[rev-vdW-DF2] (101) surface of α-cristobalite SiO2 with 4.9 Q³ silanols/nm², band of the C-C stretch of CH bonded to two C and Ru (the lower in wavenumber of 2 such; one mode per cell) at the reacting site before the step O-Ru(C5H5)* + HCOOH → O-Ru(O2CH)* + CpH (earlier: RuCp2 binds at O-H and loses Cp as CpH), 1.6 nm² supercell (remark: not checked against measurements): infrared intensity (per cell, field normal to the surface) = 5.3 km/mol
[DFT-PBEsol] β-Si3N4(0001) surface terminated with 6.0 NH2 and 6.0 NH per nm², band of the bend of NH bonded to two Si (2 modes per cell) at the reacting site before the step Mo(CO)6 → Mo(CO)5* + CO, 1.5 nm² supercell (remark: not checked against measurements): infrared intensity (per cell, field normal to the surface) = 20 km/mol
[rev-vdW-DF2] H/Si(110) (H-capped everywhere but the reacting site), band of the Si-H stretch of SiH bonded to Ge and two Si (one mode per cell) at the reacting site before the step Br* + H* → HBr(g) (at two bonded surface atoms (Ge-Br and Ge-H)), 1.3 nm² supercell (remark: not checked against measurements): infrared intensity (per cell, field normal to the surface) = 5.2 km/mol
[DFT-PBEsol] amorphous InGaZnO4 with 6.9 OH/nm², band of the Al-Cl stretch of Cl bonded to Al (one mode per cell) at the reacting site before the step O-H* + O-AlCl2* → (O)2AlCl* + HCl (earlier: AlCl3 monomer binds at O-H and loses Cl as HCl), 1.2 nm² supercell (remark: not checked against measurements; one small patch, and a learned potential made the glass; other bonds also changed, which the equation doesn't show): infrared intensity (per cell, field normal to the surface) = 39 km/mol